1. CaYSeS [P4mm], 2/2 SL: GGA-PBEsol ΔEf -2.05 eV/atom
2. BaAgS2 [Cmcm]: HSE12+SOC density of states N(E) averaged over approximately EF ± 0.4 eV 0.237 states/eV per atom
3. HfFeAg4 [F-43m]: GGA-PBEsol K0 125 GPa
4. MnFeNi4GaSi [P4/mmm], 3/3 SL: GGA-PBEsol volume per atom 11.2 Å³/atom
5. Pt2Ge2TeSe [P21], 4/4 SL: r²SCAN volume per atom 19.7 Å³/atom
6. A-type Y2O3 [P-3m1]: HSE a-axis lattice constant 3.645 Å, lattice constant c 5.837 Å, ρ_calc 5.584 g/cm^3, mean distance to the closest neighbouring atom 2.263 Å, mean Y–neighbor distance (7 nearest neighbors) 2.366 Å [experimental value: Y2O3 (cubic, Ia-3): density 5 g/cm³]
7. ScTlCu2O4 [P-6m2], 2 + 2 superlattice: GGA-PBEsol volume per atom 13.8 Å³/atom
8. CsRbCd2Sb2 [P4mm]: HSE single-crystal elastic constant C44 6.94 GPa, highest zone-center phonon frequency of the computed cell 142.6 cm-1, Poisson's ratio (Voigt–Reuss–Hill average) 0.257, longitudinal wave velocity of the polycrystalline aggregate 2.475 km/s, shear sound speed (polycrystalline) 1.415 km/s, Debye temperature derived from elastic moduli 141.5 K
9. Cs2NiRhS4 [P2/c], 2/2 SL: r²SCAN+rVV10 (remark: doubtful: it includes the strain energy of another functional's geometry) ΔEf -0.84 eV/atom
10. YGaCO [P63mc]: SCAN (remark: doubtful: it includes the strain energy of another functional's geometry) ΔEf -1.55 eV/atom
11. CaPbCu4O6 [Pmm2], 1/1 SL: LAK (remark: doubtful: it includes the strain energy of another functional's geometry) ΔEf -1.31 eV/atom
12. Ag2B [P63/mmc]: PET-OMat-S (machine-learned potential) G_VRH 35.93 GPa, Young's modulus (Voigt–Reuss–Hill average) 96.06 GPa, single-crystal elastic constant C11 127.4 GPa, single-crystal elastic constant C12 70.72 GPa, single-crystal elastic constant C13 83.25 GPa, single-crystal elastic constant C33 167.7 GPa
13. Ti2TaNbC3 [P21/m], 2/2 SL: GGA-PBEsol density of states N(E) averaged over approximately EF ± 0.4 eV 0.376 states/eV per atom
14. MnRh5 [Cmmm]: r²SCAN density of states N(E) averaged over approximately EF ± 0.4 eV 1.092 states/eV per atom, spin polarization around the Fermi energy 28.02 %, maximum local spin moment 3.529 μB
15. AuInGeSe2S2 [C2], 3/3 SL: GGA-PBEsol ρ_calc 6.084 g/cm^3, mean distance to the closest neighbouring atom 2.375 Å, a-axis lattice constant 7.810 Å, lattice parameter b 32.39 Å, lattice constant c 5.527 Å, β angle of the conventional unit cell 134.7 deg
16. YbPtPb2 [P4/mmm]: HSE (remark: doubtful: it includes the strain energy of another functional's geometry) ΔEf -0.37 eV/atom